First-principles data

PtFe6Ni7 (space group P4/mmm), at 6 GPa | BEEF-vdW | spin polarisation near the Fermi level: -46.77 % | largest spin moment on one atom: 2.662 μB